Computed values

Crystal, Symmetry, Theory, Result
tetragonal Pt3Ge (112) surface, I4/mcm, r2SCAN, vacuum work function 5.09 eV
orthorhombic Sr4RuNbO8, Cmmm, "PBEsol+DMFT at 600 K, paramagnetic", max. local √⟨m_z²⟩ (DMFT) 1.39 μB; maximum persistent local magnetic moment along one axis in the paramagnetic state (DMFT) 0.89 μB; DMFT gap in the paramagnetic phase 0.6 eV